Within DFT (LDA), double perovskite AlO₆Sr₂Ta (Fm3̄m, No. 225) is found to have a volume of 11.4 Å³/atom. FrInSe₂ (R3̄m, No. 166) was studied in DFT-PBEsol (remark: without LO-TO splitting), where its highest zone-center phonon equals 177 cm-1. Within DFT-PBEsol, C₂GeZr (P3m1, No. 156) (remark: doubtful) is found to have a mean electronic relative permittivity of 14.31 and a long-wavelength refractive index (mean over directions) of 3.783. ordered CuSn₀.₅Si₀.₅P₂ (I4̄, No. 82) was studied in WC (remark: doubtful: it includes the strain energy of another functional's geometry), where its formation energy equals -0.08 eV/atom. Within DFT-r2SCAN, ZnC4H4S4 (C2) is found to have a density of 1.873 g/cm³, a mean distance to the nearest neighbour of 1.433 Å, a lattice constant a of 8.941 Å, a lattice constant b of 7.390 Å, a lattice constant c of 7.484 Å and a β of the conventional cell of 118.2 °. AlNbO₄ (I4̄m2, No. 119) (started as Imm2) was studied in r2SCAN+D3(BJ), where its formation energy equals -3.01 eV/atom. AsB₅N₃P (Imm2, No. 44) (+4.5% biaxial strain in the (100) plane) was studied in GFN1-xTB (tight binding), where its volume equals 9.0 Å³/atom. Ti2SiC (R3m) was studied in DFT-PBEsol, where its formation energy equals -0.86 eV/atom. Al₃LaPd₄ (R3̄m, No. 166) was studied in HISS, where its calculated band gap equals 0.00 eV. SnSi4Ge2C (Cm) (-4.5% biaxial strain in the (001) plane) was studied in DFT-PBEsol (remark: doubtful), where its energy relative to the unstrained cell equals 37.88 meV/atom. Within DFT-PBEsol, PdSi (P2₁3, No. 198) is found to have a bulk modulus of 174 GPa. Within HSE06+BSE, Cd₃Nb₂O₈ (C2/m, No. 12) is found to have a binding energy of the lowest direct exciton of 0.552 eV and a refractive index at 589 nm with excitons of 2.105. Ti2AgCuAl2 (P-6m2) was studied in DFT-PBEsol, where its resistivity times mean free path, ρλ (in the basal plane) equals 26.30 10⁻¹⁶ Ω m², its resistivity times mean free path, ρλ (along c) equals 4.721 10⁻¹⁶ Ω m², its Poisson's ratio (Hill average) equals 0.282, its longitudinal speed of sound in a polycrystal equals 6.046 km/s, its transverse speed of sound in a polycrystal equals 3.330 km/s and its elastic Debye temperature equals 445.3 K. CN₄Ti₂W₃ (P3m1, No. 156) was studied in PET-OMat-S (machine-learned potential), where its formation energy equals -0.85 eV/atom. Within r2SCAN+rVV10, InBr2Cl (P1) is found to have a lowest optical phonon at the zone centre (negative if imaginary) of 58.92 cm⁻¹. NaSrGaF6 (P312) was studied in optB88-vdW, where its volume equals 14.9 Å³/atom. Within DFT-HSE06, HgAl2Se2Te2 (C2) is found to have a density of 5.356 g/cm³, a mean distance to the nearest neighbour of 2.518 Å, a lattice constant a of 8.396 Å, a lattice constant b of 11.28 Å, a lattice constant c of 6.011 Å and a β of the conventional cell of 133.3 °. Within DFT-HSE06, CuHf₂Ru (Fm3̄m, No. 225) (+1.6% uniaxial strain along [110]) is found to have a lowest optical phonon at the zone centre (negative if imaginary) of 110.2 cm⁻¹. Within DFT-PBEsol, Cd₄Se₂SnTe₃ (Cm, No. 8) (on the lattice of SnGe4Se2Te3) (remark: without LO-TO splitting) is found to have a highest zone-center phonon of 158 cm-1. ordered Ge₀.₂₅Si₀.₇₅ (R3̄, No. 148) (+0.5% uniaxial strain along [0001]) was studied in Tersoff (force field), where its energy relative to the unstrained cell equals 0.167 meV/atom and its uniaxial stress, positive in tension equals 0.562 GPa. Within DFT-r2SCAN, ZrIn3 (I4/mmm) (+1.2% biaxial strain in the (001) plane) (remark: without LO-TO splitting) is found to have a highest zone-center phonon of 174 cm-1. Within DFT (LDA), BiO₅V (C2/c, No. 15) (+0.75% biaxial strain in the (001) plane) is found to have a volume of 15.4 Å³/atom. Within PET-OMat-S (machine-learned potential), ordered Mg₀.₂₅Cd₀.₅Hg₀.₂₅S (I4̄2m, No. 121) (-0.5% biaxial strain in the (001) plane) is found to have a volume of 25.4 Å³/atom. NiAs-type ScTe was studied in DFT-HSE06, where its volume equals 25.3 Å³/atom. Within PET-MAD-S 1.6 (machine-learned potential), AlCaGaS₄ (Cmcm, No. 63) is found to have a volume of 22.8 Å³/atom. N₄TiVW₂ (Amm2, No. 38) was studied in DFT-r2SCAN, where its electron-phonon coupling constant λ equals 0.225 and its electrons' mean free path at 300 K equals 9.512 nm. ordered W₀.₅Mo₀.₅Ge₂ (P4/mmm, No. 123) was studied in DFT-PBEsol, where its density of states within about 0.4 eV of the Fermi level equals 0.261 states/eV per atom. CaCu₂Zn₃ (P6/mmm, No. 191) was studied in DFT-PBEsol, where its resistivity times mean free path, ρλ (along c) equals 7.475 10⁻¹⁶ Ω m². C₂Nb₂W (R3m, No. 160) was studied in DFT-HSE06, where its volume equals 12.2 Å³/atom. Within DFT (LDA), BaPtTe (P6̄m2, No. 187) is found to have a lowest optical phonon at the zone centre (negative if imaginary) of 38.50 cm⁻¹. CaF₆Ge (Fm3̄m, No. 225) (at 4 GPa) was studied in SG4, where its lowest optical phonon at the zone centre (negative if imaginary) equals -74.43 cm⁻¹, its mean electronic relative permittivity equals 1.917, its long-wavelength refractive index (mean over directions) equals 1.385 and its birefringence (extraordinary less ordinary index) equals 0.000. Au2AgZn (P4/mmm) was studied in DFT-PBEsol, where its volume equals 16.1 Å³/atom.